crystal; case; method; remark; Gibbs energy of the reactant complex relative to the separated reactants (25 °C) [kJ/mol]; Gibbs energy of the first intermediate relative to the separated reactants (adduct, 25 °C) [kJ/mol]; Gibbs energy of the second transition state relative to the separated reactants (Si-Sb breaks, 25 °C) [kJ/mol]; Gibbs energy of the second intermediate relative to the separated reactants (with the bond broken and a new group on the center, 25 °C) [kJ/mol]; Gibbs energy of the third intermediate relative to the separated reactants (with the bond broken and a new group on the center, 25 °C) [kJ/mol]; Gibbs energy of the fourth transition state relative to the separated reactants (H transfer, 25 °C) [kJ/mol]
Si–Sb bond cleavage in SiF3–SbH2 (cluster model of Sb-doped Si) by aqueous OH⁻; 3 further explicit waters, etchant at 1 mol/L, associative path; LC-ωPBE-D3(BJ)/SMD//B3LYP-D4; this method missed its lab check; 35.3; -63.1; -20.8; -44.0; -28.6; -19.0